Calculated properties

We ran PET-OMAD-S (machine-learned potential) on rhombohedral B6Bi (space group R-3m) and found that its compression modulus is 152 GPa. We ran SCAN on cubic AlFe2Mn (space group F-43m) (remark: not the ground state) and found that its magnetization M is 2.01 μ_B/atom. In the lab, AlFe2Mn (L2_1, Fm-3m) shows a saturation moment per atom of 0.395 μB. When orthorhombic Sn3Ag2Ni2 (space group Amm2) is calculated with r2SCAN, the volume per atom is 19.1 Å3/atom. When cubic AuScBa2O6 (space group Fm-3m) is calculated with HSE06, the computed smallest direct gap is 2.896 eV.